Relaxed structures from a DFT study of InMe3 adsorbed on bare tetragonal W2N(001), of the β-Mo2N type

They can include metastable forms and reference structures, such as a clean host or a free molecule. Learned potentials proposed many of the starting structures, and made any amorphous part.

A slab (C3H9InN32W64), relaxed in r2SCAN+rVV10 with the first 48 atoms held:
109
Lattice="12.1025 0 0 0 12.1025 0 0 0 27" pbc="T T F"
W 3.026 0 5
W 9.077 0 5
W 0 3.026 5
W 6.051 3.026 5
W 3.026 6.051 5
W 9.077 6.051 5
W 0 9.077 5
W 6.051 9.077 5
N 4.538 1.513 5.143
N 10.59 1.513 5.143
N 1.513 4.538 5.143
N 7.564 4.538 5.143
N 4.538 7.564 5.143
N 10.59 7.564 5.143
N 1.513 10.59 5.143
N 7.564 10.59 5.143
W 0 0 5.286
W 6.051 0 5.286
W 3.026 3.026 5.286
W 9.077 3.026 5.286
W 0 6.051 5.286
W 6.051 6.051 5.286
W 3.026 9.077 5.286
W 9.077 9.077 5.286
W 1.513 1.513 6.96
W 7.564 1.513 6.96
W 4.538 4.538 6.96
W 10.59 4.538 6.96
W 1.513 7.564 6.96
W 7.564 7.564 6.96
W 4.538 10.59 6.96
W 10.59 10.59 6.96
N 3.026 0 7.103
N 9.077 0 7.103
N 0 3.026 7.103
N 6.051 3.026 7.103
N 3.026 6.051 7.103
N 9.077 6.051 7.103
N 0 9.077 7.103
N 6.051 9.077 7.103
W 4.538 1.513 7.246
W 10.59 1.513 7.246
W 1.513 4.538 7.246
W 7.564 4.538 7.246
W 4.538 7.564 7.246
W 10.59 7.564 7.246
W 1.513 10.59 7.246
W 7.564 10.59 7.246
N 10.587 10.594 9.041
W 6.072 0.006 9.118
N 1.49 1.506 9.07
N 7.571 1.505 9.057
W 3.014 3.021 9.144
W 9.07 3.006 9.121
N 4.534 4.54 9.081
N 10.59 4.528 9.067
W 0.003 6.048 9.143
W 6.053 6.06 9.143
N 1.512 7.565 9.077
N 7.57 7.584 9.071
W 3.029 9.075 9.143
W 9.104 9.12 9.128
N 4.549 10.59 9.066
W 12.061 12.077 9.115
W 6.048 3.032 9.336
W 3.028 6.05 9.342
W 9.078 6.055 9.324
W 3.021 12.101 9.325
W 9.077 0 9.353
W -0.001 3.022 9.35
W 0.003 9.072 9.363
W 6.055 9.078 9.35
W 4.547 1.504 10.975
W 7.571 4.535 10.975
W 1.524 4.552 10.964
W 10.571 7.541 10.961
W 4.527 7.553 10.964
W 1.529 10.612 10.959
W 1.616 1.532 11.068
W 7.55 1.534 11.099
W 10.653 1.551 11.064
W 4.551 4.53 11.082
W 10.592 4.608 11.062
W 7.553 7.469 11.068
W 1.514 7.564 11.079
W 7.517 10.532 11.066
W 4.462 10.586 11.062
W 10.571 10.586 11.2
N 0.064 0.003 11.257
N 5.997 0.001 11.274
N 9.077 3.082 11.28
N 9.07 9.005 11.278
N 3.048 3.056 11.383
N 6.026 6.036 11.383
N 0.02 6.056 11.386
N 3.018 9.057 11.386
In 8.96 0.118 13.093
C 11.084 1.95 13.227
H 11.965 2.613 13.248
C 7.106 10.116 13.229
H 6.441 9.238 13.253
H 11.834 9.342 13.317
C 11.054 10.116 13.331
H 11.368 1.086 13.842
H 10.296 2.494 13.761
H 6.565 10.912 13.755
H 10.232 9.687 13.915
H 7.966 9.834 13.851
H 11.476 10.941 13.917

A slab (C3H9InN32W64), relaxed in r2SCAN+rVV10 with the first 48 atoms held:
109
Lattice="12.1025 0 0 0 12.1025 0 0 0 27" pbc="T T F"
W 3.026 0 5
W 9.077 0 5
W 0 3.026 5
W 6.051 3.026 5
W 3.026 6.051 5
W 9.077 6.051 5
W 0 9.077 5
W 6.051 9.077 5
N 4.538 1.513 5.143
N 10.59 1.513 5.143
N 1.513 4.538 5.143
N 7.564 4.538 5.143
N 4.538 7.564 5.143
N 10.59 7.564 5.143
N 1.513 10.59 5.143
N 7.564 10.59 5.143
W 0 0 5.286
W 6.051 0 5.286
W 3.026 3.026 5.286
W 9.077 3.026 5.286
W 0 6.051 5.286
W 6.051 6.051 5.286
W 3.026 9.077 5.286
W 9.077 9.077 5.286
W 1.513 1.513 6.96
W 7.564 1.513 6.96
W 4.538 4.538 6.96
W 10.59 4.538 6.96
W 1.513 7.564 6.96
W 7.564 7.564 6.96
W 4.538 10.59 6.96
W 10.59 10.59 6.96
N 3.026 0 7.103
N 9.077 0 7.103
N 0 3.026 7.103
N 6.051 3.026 7.103
N 3.026 6.051 7.103
N 9.077 6.051 7.103
N 0 9.077 7.103
N 6.051 9.077 7.103
W 4.538 1.513 7.246
W 10.59 1.513 7.246
W 1.513 4.538 7.246
W 7.564 4.538 7.246
W 4.538 7.564 7.246
W 10.59 7.564 7.246
W 1.513 10.59 7.246
W 7.564 10.59 7.246
N 1.514 1.501 9.013
W 0.016 0.009 9.079
W 6.046 0.024 9.119
N 7.559 1.523 9.069
W 2.99 3 9.145
W 9.071 3.029 9.089
N 4.529 4.54 9.075
N 10.593 4.531 9.069
W 12.098 6.03 9.145
W 6.054 6.056 9.143
N 1.512 7.556 9.068
N 7.572 7.567 9.074
W 3.032 9.088 9.126
W 9.092 9.08 9.128
N 4.53 10.606 9.069
N 10.599 10.589 9.076
W 9.084 0.011 9.329
W 6.037 3.024 9.335
W 3.029 6.048 9.332
W 9.074 6.048 9.341
W 0.019 9.076 9.344
W 6.039 9.058 9.329
W 3.014 0.025 9.382
W 0.034 3.014 9.365
W 4.561 1.537 10.979
W 10.527 1.456 11.014
W 7.572 4.531 10.975
W 1.533 4.568 10.978
W 10.592 7.549 10.962
W 4.544 7.567 10.977
W 1.471 10.572 11.045
W 7.571 10.618 11.025
W 7.591 1.451 11.125
W 4.576 4.544 11.077
W 10.624 4.561 11.075
W 1.538 7.549 11.066
W 7.551 7.554 11.076
W 4.573 10.526 11.067
W 10.506 10.606 11.096
N 0.02 0.012 11.201
W 1.524 1.589 11.202
N 9.066 3.071 11.233
N 5.989 0.005 11.293
N 3.051 3.069 11.339
N 3.048 9.048 11.325
N 9.079 9.021 11.32
N 0.023 6.06 11.384
N 6.051 6.055 11.37
In 9.021 0.057 13.154
C 1.37 10.446 13.224
C 1.453 1.664 13.361
H 1.325 9.408 13.575
H 0.502 10.968 13.635
H 0.539 1.206 13.749
H 1.489 2.691 13.742
H 2.262 10.895 13.675
H 2.301 1.129 13.806
C 9.423 11.634 15.224
H 9.689 10.579 15.285
H 10.252 0.137 15.591
H 8.536 11.822 15.828

A slab (C3H9InN32W64), relaxed in r2SCAN+rVV10 with the first 48 atoms held:
109
Lattice="12.1025 0 0 0 12.1025 0 0 0 27" pbc="T T F"
W 3.026 0 5
W 9.077 0 5
W 0 3.026 5
W 6.051 3.026 5
W 3.026 6.051 5
W 9.077 6.051 5
W 0 9.077 5
W 6.051 9.077 5
N 4.538 1.513 5.143
N 10.59 1.513 5.143
N 1.513 4.538 5.143
N 7.564 4.538 5.143
N 4.538 7.564 5.143
N 10.59 7.564 5.143
N 1.513 10.59 5.143
N 7.564 10.59 5.143
W 0 0 5.286
W 6.051 0 5.286
W 3.026 3.026 5.286
W 9.077 3.026 5.286
W 0 6.051 5.286
W 6.051 6.051 5.286
W 3.026 9.077 5.286
W 9.077 9.077 5.286
W 1.513 1.513 6.96
W 7.564 1.513 6.96
W 4.538 4.538 6.96
W 10.59 4.538 6.96
W 1.513 7.564 6.96
W 7.564 7.564 6.96
W 4.538 10.59 6.96
W 10.59 10.59 6.96
N 3.026 0 7.103
N 9.077 0 7.103
N 0 3.026 7.103
N 6.051 3.026 7.103
N 3.026 6.051 7.103
N 9.077 6.051 7.103
N 0 9.077 7.103
N 6.051 9.077 7.103
W 4.538 1.513 7.246
W 10.59 1.513 7.246
W 1.513 4.538 7.246
W 7.564 4.538 7.246
W 4.538 7.564 7.246
W 10.59 7.564 7.246
W 1.513 10.59 7.246
W 7.564 10.59 7.246
N 10.602 10.589 9.013
W 6.071 0.004 9.144
N 1.513 1.503 9.076
N 7.571 1.51 9.07
W 3.022 3.01 9.128
W 9.074 3.033 9.095
N 4.536 4.53 9.074
N 10.581 4.544 9.069
W 6.047 6.048 9.142
W 12.079 6.058 9.116
N 1.496 7.573 9.068
N 7.562 7.573 9.075
W 3.014 9.07 9.127
W 9.102 9.113 9.145
N 4.546 10.59 9.067
W 12.094 12.087 9.077
W 6.054 3.027 9.342
W 12.091 3.018 9.329
W 3.044 6.062 9.329
W 9.079 6.066 9.335
W 6.056 9.074 9.332
W 3.027 12.085 9.344
W 12.077 9.088 9.382
W 9.088 12.069 9.365
W 4.555 1.509 10.963
W 10.65 1.572 11.014
W 1.481 4.532 11.026
W 7.57 4.533 10.974
W 10.567 7.541 10.98
W 4.537 7.557 10.976
W 1.53 10.631 11.044
W 7.534 10.571 10.979
W 7.545 1.482 11.075
W 1.497 1.599 11.097
W 10.642 4.504 11.123
W 4.547 4.551 11.075
W 1.578 7.529 11.067
W 7.56 7.528 11.076
W 4.553 10.565 11.066
N 9.029 3.034 11.243
W 10.512 10.577 11.202
N 12.091 12.081 11.199
N 3.082 3.023 11.318
N 12.094 6.111 11.286
N 3.055 9.054 11.325
N 9.033 9.052 11.34
N 6.048 6.052 11.37
N 6.044 12.081 11.384
In 12.054 3.079 13.152
C 1.653 10.728 13.223
C 10.437 10.649 13.361
H 2.691 10.774 13.575
H 1.13 11.595 13.636
H 1.205 9.834 13.672
H 9.41 10.618 13.742
H 10.9 11.56 13.749
H 10.968 9.798 13.807
C 0.404 2.711 15.246
H 1.414 2.311 15.334
H 11.793 1.989 15.643
H 0.331 3.644 15.803

A slab (C3H9InN32W64), relaxed in r2SCAN+rVV10 with the first 48 atoms held:
109
Lattice="12.1025 0 0 0 12.1025 0 0 0 27" pbc="T T F"
W 3.026 0 5
W 9.077 0 5
W 0 3.026 5
W 6.051 3.026 5
W 3.026 6.051 5
W 9.077 6.051 5
W 0 9.077 5
W 6.051 9.077 5
N 4.538 1.513 5.143
N 10.59 1.513 5.143
N 1.513 4.538 5.143
N 7.564 4.538 5.143
N 4.538 7.564 5.143
N 10.59 7.564 5.143
N 1.513 10.59 5.143
N 7.564 10.59 5.143
W 0 0 5.286
W 6.051 0 5.286
W 3.026 3.026 5.286
W 9.077 3.026 5.286
W 0 6.051 5.286
W 6.051 6.051 5.286
W 3.026 9.077 5.286
W 9.077 9.077 5.286
W 1.513 1.513 6.96
W 7.564 1.513 6.96
W 4.538 4.538 6.96
W 10.59 4.538 6.96
W 1.513 7.564 6.96
W 7.564 7.564 6.96
W 4.538 10.59 6.96
W 10.59 10.59 6.96
N 3.026 0 7.103
N 9.077 0 7.103
N 0 3.026 7.103
N 6.051 3.026 7.103
N 3.026 6.051 7.103
N 9.077 6.051 7.103
N 0 9.077 7.103
N 6.051 9.077 7.103
W 4.538 1.513 7.246
W 10.59 1.513 7.246
W 1.513 4.538 7.246
W 7.564 4.538 7.246
W 4.538 7.564 7.246
W 10.59 7.564 7.246
W 1.513 10.59 7.246
W 7.564 10.59 7.246
N 7.548 7.566 9.03
N 4.541 10.574 9.03
W 12.1 0.004 9.144
N 1.517 1.518 9.077
N 7.56 1.495 9.078
W 9.082 3.023 9.144
N 4.545 4.548 9.075
N 10.595 4.543 9.077
W 6.059 6.078 9.087
N 1.523 7.571 9.075
W 3.053 9.086 9.09
N 10.572 10.585 9.078
W 3.029 3.045 9.152
W 0.019 6.055 9.152
W 9.029 9.052 9.153
W 6.026 12.054 9.152
W 6.056 3.03 9.329
W 12.096 3.019 9.339
W 3.028 6.053 9.334
W 0.004 9.082 9.329
W 3.029 0.009 9.356
W 9.086 6.055 9.355
W 6.037 9.062 9.366
W 9.066 12.092 9.354
W 7.534 4.523 10.95
W 1.496 10.56 10.95
W 10.59 1.512 10.967
W 4.556 1.557 10.96
W 1.511 4.537 10.976
W 4.526 7.551 11.008
W 10.635 7.58 10.96
W 1.496 1.514 11.077
W 7.574 1.596 11.073
W 4.49 4.491 11.082
W 10.59 4.521 11.076
W 1.466 7.517 11.082
W 7.585 10.613 11.111
W 10.671 10.599 11.073
N 6.059 6.018 11.214
W 7.658 7.577 11.176
N 2.991 9.083 11.217
W 4.546 10.68 11.176
N 6.067 0.091 11.315
N 9.169 9.094 11.317
N 0.014 0.02 11.391
N 2.993 3.011 11.389
N 9.098 3.04 11.391
N 12.089 6.018 11.388
In 5.913 8.938 13.081
H 8.983 6.388 13.301
C 8.095 7.036 13.303
C 7.903 10.932 13.301
C 4.007 11.118 13.303
H 3.355 12.003 13.301
H 8.674 11.716 13.366
H 7.301 6.45 13.783
H 3.428 10.321 13.787
H 8.319 10.083 13.857
H 7.051 11.332 13.864
H 8.347 7.857 13.985
H 4.83 11.376 13.982

A slab (C3H9InN32W64), relaxed in r2SCAN+rVV10 with the first 48 atoms held:
109
Lattice="12.1025 0 0 0 12.1025 0 0 0 27" pbc="T T F"
W 3.026 0 5
W 9.077 0 5
W 0 3.026 5
W 6.051 3.026 5
W 3.026 6.051 5
W 9.077 6.051 5
W 0 9.077 5
W 6.051 9.077 5
N 4.538 1.513 5.143
N 10.59 1.513 5.143
N 1.513 4.538 5.143
N 7.564 4.538 5.143
N 4.538 7.564 5.143
N 10.59 7.564 5.143
N 1.513 10.59 5.143
N 7.564 10.59 5.143
W 0 0 5.286
W 6.051 0 5.286
W 3.026 3.026 5.286
W 9.077 3.026 5.286
W 0 6.051 5.286
W 6.051 6.051 5.286
W 3.026 9.077 5.286
W 9.077 9.077 5.286
W 1.513 1.513 6.96
W 7.564 1.513 6.96
W 4.538 4.538 6.96
W 10.59 4.538 6.96
W 1.513 7.564 6.96
W 7.564 7.564 6.96
W 4.538 10.59 6.96
W 10.59 10.59 6.96
N 3.026 0 7.103
N 9.077 0 7.103
N 0 3.026 7.103
N 6.051 3.026 7.103
N 3.026 6.051 7.103
N 9.077 6.051 7.103
N 0 9.077 7.103
N 6.051 9.077 7.103
W 4.538 1.513 7.246
W 10.59 1.513 7.246
W 1.513 4.538 7.246
W 7.564 4.538 7.246
W 4.538 7.564 7.246
W 10.59 7.564 7.246
W 1.513 10.59 7.246
W 7.564 10.59 7.246
N 4.549 4.546 9.046
W 6.068 0.021 9.131
N 1.532 1.52 9.078
N 7.565 1.515 9.066
W 9.079 3.013 9.089
N 10.587 4.535 9.069
W 6.049 6.033 9.074
W 12.092 6.047 9.149
N 1.509 7.561 9.077
N 7.553 7.556 9.072
W 3.025 9.076 9.149
N 4.535 10.604 9.073
N 10.591 10.577 9.078
W 0.007 12.1 9.143
W 3.073 3.052 9.159
W 9.07 9.05 9.15
W 12.101 3.022 9.334
W 6.07 3.057 9.33
W 9.083 6.062 9.337
W 0.001 9.082 9.341
W 6.044 9.079 9.333
W 9.086 12.094 9.333
W 3.037 0.015 9.36
W 3.011 6.047 9.362
W 10.583 1.51 10.973
W 1.472 4.529 10.969
W 7.521 4.514 11.011
W 4.564 7.567 10.951
W 10.59 7.559 10.978
W 1.505 10.586 10.963
W 7.563 10.588 10.979
W 1.431 1.51 11.075
W 4.516 1.483 11.114
W 7.53 1.538 11.101
W 10.603 4.579 11.074
W 1.515 7.582 11.079
W 7.615 7.625 11.081
W 4.536 10.514 11.071
W 10.582 10.614 11.08
N 9.128 3.016 11.224
W 4.5 4.479 11.198
N 6.05 6.085 11.199
N 2.931 3.011 11.324
N 6.064 12.034 11.29
N 0.003 6.074 11.382
N 3.012 9.068 11.392
N 9.114 9.095 11.382
N 12.098 12.077 11.385
In 6.225 3.043 13.163
H 3.337 0.266 13.276
C 4.108 1.051 13.264
C 4.056 5.046 13.304
H 3.249 5.792 13.281
H 4.947 0.647 13.843
H 3.683 1.888 13.828
H 4.884 5.519 13.846
H 3.68 4.232 13.933
C 6.019 3.041 15.317
H 4.97 3.047 15.607
H 6.501 2.152 15.724
H 6.509 3.927 15.722

A slab (C3H9InN32W64), relaxed in r2SCAN+rVV10 with the first 48 atoms held:
109
Lattice="12.1025 0 0 0 12.1025 0 0 0 27" pbc="T T F"
W 3.026 0 5
W 9.077 0 5
W 0 3.026 5
W 6.051 3.026 5
W 3.026 6.051 5
W 9.077 6.051 5
W 0 9.077 5
W 6.051 9.077 5
N 4.538 1.513 5.143
N 10.59 1.513 5.143
N 1.513 4.538 5.143
N 7.564 4.538 5.143
N 4.538 7.564 5.143
N 10.59 7.564 5.143
N 1.513 10.59 5.143
N 7.564 10.59 5.143
W 0 0 5.286
W 6.051 0 5.286
W 3.026 3.026 5.286
W 9.077 3.026 5.286
W 0 6.051 5.286
W 6.051 6.051 5.286
W 3.026 9.077 5.286
W 9.077 9.077 5.286
W 1.513 1.513 6.96
W 7.564 1.513 6.96
W 4.538 4.538 6.96
W 10.59 4.538 6.96
W 1.513 7.564 6.96
W 7.564 7.564 6.96
W 4.538 10.59 6.96
W 10.59 10.59 6.96
N 3.026 0 7.103
N 9.077 0 7.103
N 0 3.026 7.103
N 6.051 3.026 7.103
N 3.026 6.051 7.103
N 9.077 6.051 7.103
N 0 9.077 7.103
N 6.051 9.077 7.103
W 4.538 1.513 7.246
W 10.59 1.513 7.246
W 1.513 4.538 7.246
W 7.564 4.538 7.246
W 4.538 7.564 7.246
W 10.59 7.564 7.246
W 1.513 10.59 7.246
W 7.564 10.59 7.246
N 1.505 7.554 9.046
W 0.004 0.011 9.149
N 1.516 1.516 9.068
N 7.576 1.511 9.078
W 3.039 3.024 9.089
N 4.537 4.538 9.066
N 10.598 4.55 9.072
W 6.031 6.035 9.131
W 0.019 6.054 9.075
N 7.55 7.567 9.072
W 9.078 9.077 9.149
N 4.531 10.571 9.079
N 10.593 10.593 9.078
W 6.054 12.096 9.143
W 9.104 3.032 9.151
W 3 9.03 9.158
W 3.029 0.002 9.334
W 9.072 -0.001 9.341
W 6.06 3.017 9.333
W 12.091 3.02 9.337
W 2.994 6.032 9.33
W 9.075 6.059 9.334
W 0.004 9.092 9.363
W 6.036 9.066 9.359
W 4.541 1.52 10.973
W 10.595 1.513 10.979
W 7.566 4.539 10.979
W 1.537 4.582 11.011
W 10.587 7.539 10.952
W 1.523 10.631 10.968
W 7.568 10.597 10.963
W 1.472 1.498 11.074
W 7.539 1.52 11.08
W 10.529 4.488 11.081
W 4.515 4.574 11.101
W 4.568 7.587 11.114
W 7.639 7.567 11.071
W 10.572 10.587 11.079
W 4.541 10.672 11.075
N 3.035 2.975 11.222
N 12.069 6.053 11.2
W 1.573 7.604 11.198
N 6.12 6.039 11.291
N 3.041 9.171 11.323
N 6.077 0.004 11.385
N 9.059 2.989 11.382
N 9.085 9.091 11.392
N 12.08 12.099 11.382
In 3.01 5.871 13.164
C 5.001 8.002 13.262
C 1.011 8.053 13.304
H 5.793 8.765 13.274
H 0.33 8.916 13.29
H 0.462 7.246 13.805
H 5.392 7.162 13.849
H 4.162 8.437 13.816
H 1.832 8.345 13.968
C 2.969 6.086 15.317
H 3.285 7.086 15.61
H 1.953 5.911 15.67
H 3.636 5.351 15.768

A slab (C3H9InN32W64), relaxed in r2SCAN+rVV10 with the first 48 atoms held:
109
Lattice="12.1025 0 0 0 12.1025 0 0 0 27" pbc="T T F"
W 3.026 0 5
W 9.077 0 5
W 0 3.026 5
W 6.051 3.026 5
W 3.026 6.051 5
W 9.077 6.051 5
W 0 9.077 5
W 6.051 9.077 5
N 4.538 1.513 5.143
N 10.59 1.513 5.143
N 1.513 4.538 5.143
N 7.564 4.538 5.143
N 4.538 7.564 5.143
N 10.59 7.564 5.143
N 1.513 10.59 5.143
N 7.564 10.59 5.143
W 0 0 5.286
W 6.051 0 5.286
W 3.026 3.026 5.286
W 9.077 3.026 5.286
W 0 6.051 5.286
W 6.051 6.051 5.286
W 3.026 9.077 5.286
W 9.077 9.077 5.286
W 1.513 1.513 6.96
W 7.564 1.513 6.96
W 4.538 4.538 6.96
W 10.59 4.538 6.96
W 1.513 7.564 6.96
W 7.564 7.564 6.96
W 4.538 10.59 6.96
W 10.59 10.59 6.96
N 3.026 0 7.103
N 9.077 0 7.103
N 0 3.026 7.103
N 6.051 3.026 7.103
N 3.026 6.051 7.103
N 9.077 6.051 7.103
N 0 9.077 7.103
N 6.051 9.077 7.103
W 4.538 1.513 7.246
W 10.59 1.513 7.246
W 1.513 4.538 7.246
W 7.564 4.538 7.246
W 4.538 7.564 7.246
W 10.59 7.564 7.246
W 1.513 10.59 7.246
W 7.564 10.59 7.246
W 6.077 0.01 8.999
N 7.548 1.51 9.032
W 12.083 0 9.143
N 1.504 1.519 9.07
N 4.543 4.531 9.076
N 10.587 4.526 9.078
W 6.064 6.042 9.111
W 0.013 6.053 9.138
N 1.517 7.572 9.077
N 7.565 7.553 9.069
W 9.084 9.057 9.101
N 4.552 10.596 9.084
N 10.578 10.593 9.069
W 3.042 3.032 9.155
W 9.051 2.991 9.165
W 3.048 9.091 9.154
W 3.001 0.006 9.329
W 12.1 3.034 9.332
W 3.011 6.045 9.34
W 9.081 6.047 9.334
W 6.049 9.092 9.332
W 12.095 9.078 9.338
W 9.072 0.043 9.354
W 6.076 3.026 9.379
W 4.499 1.386 10.968
W 10.609 1.519 10.982
W 1.511 4.544 10.978
W 7.571 4.566 10.983
W 4.584 7.588 11.045
W 10.594 7.559 10.975
W 7.51 10.538 10.985
W 1.46 10.595 10.957
N 6.133 0.009 11.073
W 1.503 1.545 11.066
W 4.492 4.548 11.08
W 10.596 4.582 11.076
W 1.501 7.564 11.078
W 7.524 7.636 11.114
W 10.579 10.63 11.072
W 7.662 1.615 11.201
W 4.44 10.584 11.171
N 6.068 6.009 11.27
N 2.939 9.079 11.35
N 9.139 9.061 11.264
N 12.1 0.023 11.379
N 3.018 3.028 11.369
N 9.154 3.092 11.387
N 0.018 6.05 11.375
H 4.276 0.927 12.935
C 4.213 11.877 13.003
In 6.056 9.024 13.145
C 7.54 1.499 13.363
H 3.257 11.754 13.52
H 7.338 0.469 13.68
H 5.024 11.723 13.719
H 6.734 2.125 13.762
H 8.465 1.813 13.856
C 5.902 9.491 15.263
H 4.869 9.734 15.512
H 6.543 10.34 15.505
H 6.22 8.627 15.847

A slab (C3H9InN32W64), relaxed in r2SCAN+rVV10 with the first 48 atoms held:
109
Lattice="12.1025 0 0 0 12.1025 0 0 0 27" pbc="T T F"
W 3.026 0 5
W 9.077 0 5
W 0 3.026 5
W 6.051 3.026 5
W 3.026 6.051 5
W 9.077 6.051 5
W 0 9.077 5
W 6.051 9.077 5
N 4.538 1.513 5.143
N 10.59 1.513 5.143
N 1.513 4.538 5.143
N 7.564 4.538 5.143
N 4.538 7.564 5.143
N 10.59 7.564 5.143
N 1.513 10.59 5.143
N 7.564 10.59 5.143
W 0 0 5.286
W 6.051 0 5.286
W 3.026 3.026 5.286
W 9.077 3.026 5.286
W 0 6.051 5.286
W 6.051 6.051 5.286
W 3.026 9.077 5.286
W 9.077 9.077 5.286
W 1.513 1.513 6.96
W 7.564 1.513 6.96
W 4.538 4.538 6.96
W 10.59 4.538 6.96
W 1.513 7.564 6.96
W 7.564 7.564 6.96
W 4.538 10.59 6.96
W 10.59 10.59 6.96
N 3.026 0 7.103
N 9.077 0 7.103
N 0 3.026 7.103
N 6.051 3.026 7.103
N 3.026 6.051 7.103
N 9.077 6.051 7.103
N 0 9.077 7.103
N 6.051 9.077 7.103
W 4.538 1.513 7.246
W 10.59 1.513 7.246
W 1.513 4.538 7.246
W 7.564 4.538 7.246
W 4.538 7.564 7.246
W 10.59 7.564 7.246
W 1.513 10.59 7.246
W 7.564 10.59 7.246
N 1.503 1.512 9.014
W 0.006 0.013 9.063
N 7.556 1.513 9.067
W 3.002 2.987 9.148
W 9.086 3.033 9.125
N 4.541 4.529 9.076
N 10.608 4.53 9.069
W 0.021 6.043 9.123
W 6.058 6.053 9.141
N 1.516 7.561 9.079
N 7.567 7.571 9.071
W 3.028 9.069 9.114
W 9.082 9.095 9.117
N 4.53 10.59 9.073
N 10.588 10.604 9.072
W 6.033 12.098 9.144
W 9.075 0.01 9.345
W 6.046 3.026 9.332
W 3.029 6.03 9.331
W 9.062 6.039 9.328
W 0.014 9.086 9.329
W 6.056 9.08 9.341
W 3.018 0.032 9.364
W 0.025 3.011 9.382
W 4.574 1.527 10.981
W 10.578 1.48 11.042
W 7.567 4.545 10.974
W 1.538 4.565 10.978
W 4.536 7.562 10.971
W 10.622 7.578 11.029
W 1.441 10.546 11.012
W 7.545 10.591 10.968
W 7.554 1.534 11.065
W 4.543 4.571 11.077
W 10.535 4.571 11.067
W 7.556 7.541 11.072
W 1.492 7.588 11.109
W 10.615 10.479 11.113
W 4.552 10.603 11.077
N 0.003 0.029 11.178
W 1.602 1.524 11.2
N 3.071 3.05 11.345
N 9.046 3.051 11.32
N 0.012 5.995 11.301
N 3.073 9.07 11.285
N 9.012 9.075 11.294
N 6.057 0.019 11.379
N 6.053 6.05 11.373
In 12.067 9.077 13.146
C 10.476 1.415 13.221
C 1.677 1.443 13.359
H 10.977 0.537 13.635
H 9.44 1.399 13.58
H 2.705 1.415 13.739
H 10.95 2.302 13.658
H 1.164 0.56 13.751
H 1.197 2.323 13.804
C 0.26 8.888 15.29
H 1.327 8.9 15.51
H 11.928 7.95 15.632
H 11.877 9.722 15.796

A slab (C3H9InN32W64), relaxed in rev-vdW-DF2 with the first 48 atoms held:
109
Lattice="12.1522 0 0 0 12.1522 0 0 0 27.1107" pbc="T T F"
W 3.038 0 5.021
W 9.114 0 5.021
W 0 3.038 5.021
W 6.076 3.038 5.021
W 3.038 6.076 5.021
W 9.114 6.076 5.021
W 0 9.114 5.021
W 6.076 9.114 5.021
N 4.557 1.519 5.164
N 10.633 1.519 5.164
N 1.519 4.557 5.164
N 7.595 4.557 5.164
N 4.557 7.595 5.164
N 10.633 7.595 5.164
N 1.519 10.633 5.164
N 7.595 10.633 5.164
W 0 0 5.308
W 6.076 0 5.308
W 3.038 3.038 5.308
W 9.114 3.038 5.308
W 0 6.076 5.308
W 6.076 6.076 5.308
W 3.038 9.114 5.308
W 9.114 9.114 5.308
W 1.519 1.519 6.989
W 7.595 1.519 6.989
W 4.557 4.557 6.989
W 10.633 4.557 6.989
W 1.519 7.595 6.989
W 7.595 7.595 6.989
W 4.557 10.633 6.989
W 10.633 10.633 6.989
N 3.038 0 7.132
N 9.114 0 7.132
N 0 3.038 7.132
N 6.076 3.038 7.132
N 3.038 6.076 7.132
N 9.114 6.076 7.132
N 0 9.114 7.132
N 6.076 9.114 7.132
W 4.557 1.519 7.276
W 10.633 1.519 7.276
W 1.519 4.557 7.276
W 7.595 4.557 7.276
W 4.557 7.595 7.276
W 10.633 7.595 7.276
W 1.519 10.633 7.276
W 7.595 10.633 7.276
W 6.1 0.012 9.054
N 1.513 1.526 9.114
N 7.583 1.521 9.068
N 4.562 4.55 9.12
N 10.631 4.548 9.121
N 1.523 7.603 9.12
N 7.596 7.586 9.109
N 4.568 10.639 9.12
N 10.622 10.638 9.114
W 12.136 -0.001 9.182
W 3.054 3.043 9.196
W 9.089 3.008 9.203
W 0.011 6.078 9.178
W 6.089 6.067 9.157
W 3.059 9.13 9.196
W 9.122 9.092 9.15
W 3.011 0.001 9.371
W 9.106 0.041 9.396
W 6.102 3.039 9.42
W 12.147 3.044 9.377
W 3.024 6.068 9.383
W 9.116 6.073 9.379
W 6.072 9.129 9.373
W 12.145 9.117 9.382
W 4.515 1.402 11.027
W 10.65 1.527 11.042
W 1.518 4.562 11.04
W 7.604 4.584 11.046
W 10.639 7.59 11.039
W 1.467 10.634 11.025
W 7.547 10.586 11.038
N 6.156 0.01 11.137
W 1.504 1.543 11.121
W 4.516 4.565 11.136
W 10.639 4.595 11.131
W 1.508 7.593 11.133
W 4.595 7.621 11.094
W 10.622 10.669 11.127
W 7.557 7.66 11.164
W 4.466 10.643 11.222
W 7.681 1.609 11.255
N 6.089 6.038 11.321
N 9.169 9.099 11.319
N 12.144 0.019 11.415
N 3.028 3.038 11.406
N 9.18 3.095 11.421
N 0.015 6.074 11.412
N 2.964 9.117 11.39
H 4.278 0.94 12.999
C 4.231 11.93 13.061
In 6.081 9.045 13.219
C 7.57 1.515 13.428
H 3.272 11.79 13.584
H 7.447 0.472 13.767
H 6.714 2.092 13.82
H 5.056 11.777 13.774
H 8.478 1.909 13.913
C 5.95 9.546 15.345
H 6.532 10.454 15.547
H 4.899 9.713 15.613
H 6.353 8.714 15.934
